DFT results

CsMn4As3 [P4/mmm] / r2SCAN+rVV10, averaged at 300 K / mean hole mass: 0.90 mₑ
In6Te2Se7 [P31m] / PBE, averaged at 300 K / mean hole mass: 1.70 mₑ
CaCdSi2O6 [C2/c] / r2SCAN, averaged at 300 K / mean hole mass: 2.81 mₑ
alpha-magnesium antimonide / r2SCAN+rVV10, averaged at 300 K / mean hole mass: 0.28 mₑ [expt.: hole mass 0.57 m_e (approximate)]